rhombohedral CdTlSbTe (R3m) by LDA => mean atomic volume 34.8 Å3/atom
tetragonal Zr<sub>3</sub>Cu<sub>2</sub> (I4/mmm), at 4 gigapascals by r2SCAN => mean atomic volume 17.9 Å3/atom
orthorhombic Zr<sub>3</sub>Sb (Pmmn) by PBEsol => mean atomic volume 21.4 Å3/atom
BaBi2Al2O7 (R32), +0.75% biaxial strain in the (0001) plane by MACE-MPA-0 (machine-learned potential) => mean atomic volume 18.9 Å3/atom
InBiO4 (Cmcm) by LDA => mean atomic volume 14.8 Å3/atom
rhombohedral B<sub>5</sub>N<sub>2</sub>P<sub>2</sub>As (R3m) by r2SCAN => mean atomic volume 9.8 Å3/atom
tetragonal AgCuMgSnTe<sub>4</sub> (I-4) by PBEsol => mean atomic volume 30.9 Å3/atom
orthorhombic Ta<sub>7</sub>Mo (Cmmm), under biaxial strain of -2.4% in the (010) plane by r2SCAN => mean atomic volume 17.3 Å3/atom